Formula  Symmetry  Case  Functional  Remark  Result
Al1 Co1 Nb1  No. 38  neutral Co-site vacancy (VCo) (site 1 of 3), supercell size: 36 atoms  r²SCAN  -  density of states N(E) averaged over approximately E_F ± 0.4 eV 0.903 states/eV per atom
Al1 Ga3 O10 Ti2  No. 8  -  r²SCAN  -  ΔH_mix relative to Al2TiO5 (Cmcm) and Ga2TiO5 (Cmcm) 4.124 meV/atom
YFeCrSi2  I-4m2  -  PBEsol  -  density of states N(E) averaged over approximately E_F ± 0.2 eV 0.737 states/eV per atom; spin polarization P close to the Fermi level -6.97 %; largest atomic spin magnetic moment 1.545 μ_B; modulus of rigidity (Hill average) 68.91 GPa; Hill Young's modulus E_H 177.9 GPa; elastic modulus C11 197.2 GPa
H1 Nb1 S2  No. 160  ultrathin sheet, 4-layer  r²SCAN  doubtful  E_vac − E_CBM 4.33 eV
CuAl4  R-3m  (10-11) surface, 4.9 Å film  HSE06  -  theoretical band gap 0.00 eV
Ba2 In1 O4 (001) surface  No. 139  thickness t = 13.1 Å  PBEsol  -  density of states N(E) averaged over approximately E_F ± 0.2 eV 1.220 states/eV per atom
C1 Hf6 N1  No. 163  Pb-for-Hf substitution (PbHf), 1-in-24 replacement  r²SCAN  -  density of states N(E) averaged over approximately E_F ± 0.4 eV 0.609 states/eV per atom
Cu1 Ga1 Se3 Zr1 (110) surface  No. 63  thickness t = 10.8 Å  PBEsol  -  ionization energy 5.03 eV
TaNi  P4/nmm  -  r²SCAN  -  lattice constant a 3.142 Å; unit cell dimension c 5.776 Å; calculated density 13.96 g/cm³; average distance from each atom to its closest neighbor 2.570 Å; average distance from Ta to its 14 nearest neighbors 2.871 Å
Al7P2As5  I-4m2  neutral P interstitial, 70-atom cell  HISS  -  theoretical widest band gap in the vicinity of the Fermi level 1.491 eV; theoretical energy separation between the highest filled and lowest empty states 1.491 eV; net spin magnetisation per cell 1 μ_B; largest atomic spin magnetic moment 0.304 μ_B
Hg1 Se1 Te2 Zn2  No. 1  -  optB86b-vdW+U  -  theoretical energy separation between the highest filled and lowest empty states 0.019 eV
BaHfS3  Pnma  (001) surface, 13.8 Å film  SG4  -  E_vac − E_CBM 4.48 eV
half-Heusler TiPtGe  F-43m  -  PBEsol  -  theoretical widest band gap in the vicinity of the Fermi level 0.888 eV; theoretical energy separation between the highest filled and lowest empty states 0.888 eV
perovskite RbCuF3  No. 140  -  WC  -  density of states N(E) averaged over approximately E_F ± 0.4 eV 0.271 states/eV per atom
Ca1 Cd1 H1 P1 (11-20) surface  No. 186  thickness t = 4.2 Å  HISS  -  theoretical smallest valence-to-conduction band gap at the same k-point 3.164 eV
S3 Se1 Sn1 Zr1  No. 12  In-for-Sn substitution (InSn) (next to 4 S and 2 Se), 1-in-4 replacement  LAK  -  theoretical widest band gap in the vicinity of the Fermi level 0.773 eV; theoretical energy separation between the highest filled and lowest empty states 0.000 eV
YHfGe  P4/nmm  -  r²SCAN+SOC  -  density of states N(E) averaged over approximately E_F ± 0.4 eV 0.687 states/eV per atom
B1 C3 Fe1 Mn3  No. 6  -  r²SCAN+rVV10  -  heat of formation 0.04 eV atom⁻¹
La1 P2 Y1  No. 123  neutral La-site vacancy (VLa), supercell size: 32 atoms  HISS  -  density of states N(E) averaged over approximately E_F ± 0.4 eV 0.242 states/eV per atom
V2Mo2C3  C2/m  (001) surface, 5.1 Å film  r²SCAN  -  surface energy 2.43 J/m²
Ge1 S1 Sn1 Te1  No. 6  -  r²SCAN+rVV10  -  average interlayer spacing 11.24 Å
MoSi2-type Ti2Pd  I4/mmm  V substituting for Ti, 5.56% V  r²SCAN  doubtful: the average over energy may be far from the value at the Fermi level itself, and can even change the other way  density of states N(E) averaged over approximately E_F ± 0.4 eV 0.739 states/eV per atom
HfZr6N7  I4/mmm  -  optB88-vdW  -  density of states N(E) averaged over approximately E_F ± 0.4 eV 0.328 states/eV per atom
F5 Rb2 Ti1 (010) surface  No. 71  thickness t = 9.5 Å  r²SCAN+D3(BJ)-ATM  -  surface energy 0.57 J/m²
B4 Ta3  No. 71  Ru-for-Ta substitution (RuTa) (7-fold site), 1-in-15 replacement  r²SCAN+SOC  -  density of states N(E) averaged over approximately E_F ± 0.4 eV 0.285 states/eV per atom
Cu3 La2 Si1 (10-10) surface  No. 194  thickness t = 4.8 Å  r²SCAN+rVV10  -  theoretical band gap 0.00 eV
Cu6 Pd5 Pt1  No. 65  -  PET-OMat-S (machine-learned potential)  -  heat of formation -0.13 eV atom⁻¹
Al2 In3 P3 Sb2 (010) surface  No. 8  thickness t = 4.2 Å  HSEsol  -  ionization energy 5.78 eV
La2 Rh3 Zn1 (10-10) surface  No. 194  thickness t = 14.5 Å  PBEsol  -  WF 2.99 eV
Mo2 Nb3 Ta1 W6  No. 71  -  r²SCAN  -  heat of formation -0.08 eV atom⁻¹
Ba3 La2 O9 Y2  No. 146  -  SevenNet-l3i5 (machine-learned potential)  -  modulus of rigidity (Hill average) 40.15 GPa; Hill Young's modulus E_H 105.0 GPa; elastic modulus C11 152.4 GPa; elastic modulus C12 71.65 GPa; elastic modulus C13 47.61 GPa; elastic modulus C33 180.8 GPa
Ga2 Mg1 Te4 (101) surface  No. 121  thickness t = 5.4 Å  PBEsol  -  surface energy 0.36 J/m²